Crystal; Symmetry; System; Method; DOS within ~0.4 eV of E_F [states/eV per atom]
SrAg₂Al₅; #71; Au(Ag), sublattice concentration 1/8; r2SCAN+SOC; 0.274